Calculated properties

## amorphous InGaZnO4, In atom (bonded to 6 O; 3.82 Å from the defect) at an O vacancy holding two H (charge 0; as two H on metals; the missing O was bonded to 1 In, 1 Ga and 1 Zn; nearest metals Ga at 1.9 Å, Zn at 2.3 Å, In at 2.5 Å, Ga at 2.8 Å and Ga at 3.1 Å)
LAK on r2SCAN geometries results
remark: such values missed their lab check, which had only other elements; a learned potential made the glass; includes a lasting rearrangement of the glass
¹¹⁵In quadrupolar coupling constant C_Q: -116 MHz

## Ru_3 cluster on α-cristobalite SiO2(101) with 4.9 single silanols per nm², no chemical reaction with the support
r2SCAN+rVV10 results
remark: this method missed its lab check; may include a change of the surface itself; rests on an intact structure that is metastable against reacting with the surface; the flat form isn't level
energy of the heaped or upright form less the flat-lying form: -0.27 eV